DFT results

- Sr$_{2}$ZrTiO$_{6}$ (P4mm, no. 99): SevenNet-0 (machine-learned potential) atomic volume 14 Å^3/atom
- In$_{4}$AlGaP$_{4}$As$_{2}$ (P2, no. 3): PBEsol unit-cell edge length a 5.796 Å, cell parameter along the b axis 5.799 Å, unit-cell edge length c 9.182 Å
- NbWS$_{2}$Se$_{2}$ (P3m1, no. 156): vdW-DF-cx electronic DOS in a window of about ±0.4 eV centered on the Fermi energy 0.383 states/eV per atom
- WMoSSe$_{3}$ (Pmn2$_{1}$, no. 31), two-dimensional crystal, number of layers: 3: PBE+D3(BJ) energy of cleavage 0.6 J m-2
- ZrSnGeSi3N8 (R3m): PBEsol atomic volume 10 Å^3/atom
- MoRu4 (P-6m2), Co substituting for Ru (site 3 of 5), 12.5% Co: LDA (VWN) electronic DOS in a window of about ±0.4 eV centered on the Fermi energy 0.993 states/eV per atom, spin polarization near the Fermi level -1.64 %, maximum atom-resolved spin moment 1.087 Bohr magnetons
- Al6PSb4As (Pm): PBEsol ΔE$_{f}$ -0.2 eV atom⁻¹
- monoclinic nickel tungstate, (001) surface, film thickness 5.0 Å: LAK maximum atom-resolved spin moment 1.708 Bohr magnetons
- ScAlN$_{2}$, (11$\bar{2}$0)-oriented film, ~8 Å slab cut parallel to the {110} planes of the cubic parent structure: PBEsol electron affinity χ 3.1 eV
- Hf$_{2}$ZrS$_{6}$ (R$\bar{3}$, no. 148), two-dimensional crystal, number of layers: 2: LDA calculated bandgap energy 0.9 eV
- CdCoO2 (R-3m), (10-10) surface, 5.3 Å film: r²SCAN electronic DOS in a window of about ±0.2 eV centered on the Fermi energy 0.202 states/eV per atom, spin polarization near the Fermi level -41.62 %, maximum atom-resolved spin moment 2.494 Bohr magnetons
- WMoS3Te (P3m1), neutral S-on-Te antisite, 24-atom cell, from the pure elements: PET-OMat-S+D3(BJ) (machine-learned potential) ΔE$_{f}$ -1.5 eV
- AuInSn2 (P4mm): LDA electronic DOS in a window of about ±0.4 eV centered on the Fermi energy 0.457 states/eV per atom
- Re$_{3}$Co (P6$_{3}$/mmc, no. 194): PBEsol electronic DOS in a window of about ±0.2 eV centered on the Fermi energy 0.874 states/eV per atom
- Ti5Nb (Cm), (010) surface, 8.5 Å film: r²SCAN γ$_{surf}$ 2.0 J m-2
- K$_{2}$Cd$_{2}$O$_{3}$ (P2$_{1}$/c, no. 14): PBEsol ΔE$_{f}$ -1.2 eV atom⁻¹